DFT results

[r2SCAN on r2SCAN+rVV10 geometries] clean (111) surface of rhodium, surface Rh atom (bonded to H and 9 Rh, and to C of the adsorbate; 0.3 Å above the adsorbate-free surface's top heavy atom) beside the adsorbed product of the step C5H5* → C5H4* + H* (earlier: Cp is adsorbed alone), areal coverage of 1.01 per square nanometer (remark: the product may have lower forms): net Bader charge of the rhodium atom in the ground state = 0.12 e, net Bader charge of the core-ionized rhodium atom, core-hole charge included = -0.01 e